orthorhombic Pb4C3Ge (space group Amm2), (010) in-plane biaxial strain of -1% by PET-MAD-S 1.6 (machine-learned potential) → ΔE vs. the undeformed cell 1.657 meV per atom, average in-plane stress (tensile positive) -1.232 GPa
boron nitride, nanosheet, uniaxial strain ε_xx = -2.4%, x ∥ shortest lattice vector by non-SCC DFTB+LJ (tight binding) → ΔE vs. the undeformed cell 14.76 meV per atom
rhombohedral AgAlSSe (space group R3m), (0001) in-plane biaxial strain of +1.5% by revPBE+D3(BJ) → ΔE vs. the undeformed cell 1.875 meV per atom, average in-plane stress (tensile positive) 0.904 GPa
tetragonal tungsten molybdenum oxide (W3MoO12) (space group P4), (100) in-plane biaxial strain of -3% by DFT (PBEsol) → ΔE vs. the undeformed cell 15.76 meV per atom, average in-plane stress (tensile positive) -6.932 GPa
In3GaSe2S2 (space group R3m), +2.4% biaxial strain in the (0001) plane by MACE-MPA-0+D3(BJ) (machine-learned potential) → ΔE vs. the undeformed cell 9.472 meV per atom, average in-plane stress (tensile positive) 2.214 GPa
triclinic hafnium zirconium oxide (Hf3ZrO8) (space group P1), (001) in-plane biaxial strain of +1.5% by MACE-MPA-0 (machine-learned potential) → ΔE vs. the undeformed cell 7.241 meV per atom, average in-plane stress (tensile positive) 6.675 GPa
trigonal indium gallium phosphide (InGaP2) (space group P3m1), (0001) in-plane biaxial strain of +1.5% by GFN1-xTB (tight binding) → ΔE vs. the undeformed cell 4.477 meV per atom, average in-plane stress (tensile positive) 1.965 GPa
monoclinic palladium diantimonide (space group C2/c), (001) in-plane biaxial strain of -3.6% by DFT (PBE) → ΔE vs. the undeformed cell 21.81 meV per atom, average in-plane stress (tensile positive) -3.669 GPa
hexagonal rubidium antimonide, uniaxial strain ∥ [1-100]: -1.5% by revPBE+D3 → ΔE vs. the undeformed cell 0.467 meV per atom, longitudinal stress in uniaxial tension (+) or compression (−) -0.215 GPa
rhombohedral tin silicide (SnSi3) (space group R3m), uniaxial strain ∥ [0001]: -3% by DFT (PBE) → ΔE vs. the undeformed cell 9.598 meV per atom, longitudinal stress in uniaxial tension (+) or compression (−) -4.243 GPa
monoclinic LuTiO3Cl (space group C2/m), (010) in-plane biaxial strain of -0.8% by PET-MAD-S 1.6 (machine-learned potential) → ΔE vs. the undeformed cell 0.907 meV per atom, average in-plane stress (tensile positive) -1.260 GPa
GaAlAsSb (space group P3m1), -1% uniaxial strain along [1-100] by DFT (PBE) → ΔE vs. the undeformed cell 0.571 meV per atom, longitudinal stress in uniaxial tension (+) or compression (−) -0.776 GPa
monoclinic intermetallic Pt2Pb7Sn (space group Cm), (001) in-plane biaxial strain of -1% by PET-OMAD-S (machine-learned potential) → ΔE vs. the undeformed cell 1.212 meV per atom, average in-plane stress (tensile positive) -0.751 GPa
tetragonal barium indium niobate (space group P4/mmm), (001) in-plane biaxial strain of +0.5% by SevenNet-l3i5 (machine-learned potential) → ΔE vs. the undeformed cell 0.652 meV per atom, average in-plane stress (tensile positive) 1.378 GPa
hexagonal SiGe (space group P-6m2), (10-10) in-plane biaxial strain of +1.6% by CHGNet 0.3.0 (machine-learned potential) → ΔE vs. the undeformed cell 2.667 meV per atom, average in-plane stress (tensile positive) 1.198 GPa
hexagonal lutetium gold germanide (LuAuGe) (space group P6_3mc), uniaxial strain ∥ [11-20]: -0.75% by DFT (PBE) → ΔE vs. the undeformed cell 0.352 meV per atom, longitudinal stress in uniaxial tension (+) or compression (−) -0.707 GPa
SiGe3 (space group P3m1), -0.75% biaxial strain in the (0001) plane by Tersoff (force field) → ΔE vs. the undeformed cell 1.507 meV per atom, average in-plane stress (tensile positive) -1.482 GPa
Ga2PAs (space group Cm), +1.5% uniaxial strain along [100] by WC → ΔE vs. the undeformed cell 1.783 meV per atom, longitudinal stress in uniaxial tension (+) or compression (−) 1.733 GPa
trigonal WMoS3Se (space group P3m1), uniaxial strain ∥ [0001]: -3% by GFN1-xTB (tight binding) (remark: doubtful: it relaxed to a cell whose proportions differ from the given one's by over 8%) → ΔE vs. the undeformed cell 5.195 meV per atom, longitudinal stress in uniaxial tension (+) or compression (−) -3.392 GPa
tetragonal PrBiTe2Cl2 (space group P4mm), uniaxial strain ∥ [110]: +0.5% by PBE+D3(BJ) (remark: doubtful: the cells may be in different spin or electronic states, so their differences needn't come from the stated change) → ΔE vs. the undeformed cell -20.35 meV per atom, longitudinal stress in uniaxial tension (+) or compression (−) 0.515 GPa
monoclinic tungsten molybdenum nitride (WMo3N4) (space group C2/m), (100) plane strained biaxially by +2.4%, remaining dimensions unchanged by PET-MAD-S 1.6 (machine-learned potential) → ΔE vs. the undeformed cell 22.45 meV per atom, average in-plane stress (tensile positive) 14.60 GPa
monoclinic gallium aluminum nitride (GaAlN2) (space group Cm), (100) plane strained biaxially by -3.6%, remaining dimensions unchanged by CHGNet 0.3.0 (machine-learned potential) → ΔE vs. the undeformed cell 42.68 meV per atom, average in-plane stress (tensile positive) -17.56 GPa
rhombohedral MgCdSSe (space group R3m), uniaxial strain ∥ [11-20]: +0.75% by PET-OMat-S+D3(BJ) (machine-learned potential) → ΔE vs. the undeformed cell 0.211 meV per atom, longitudinal stress in uniaxial tension (+) or compression (−) 0.338 GPa
orthorhombic HgBe3S2Se2 (space group Pmm2), (010) in-plane biaxial strain of +1% by DFT (PBEsol) → ΔE vs. the undeformed cell 1.620 meV per atom, average in-plane stress (tensile positive) 1.574 GPa